SrGeN2 (P21/c), (001) facet, 5.2 Å film
functional: HSE06
ionisation energy: 3.86 eV

lead iron tantalate (Amm2), neutral Pb vacancy defect (VPb), 30-atom cell
functional: vdW-DF
remark: not the ground state
net magnetic moment of the simulation cell (spin only): 12.97 Bohr magnetons
highest spin magnetic moment among all atomic sites: 3.865 Bohr magnetons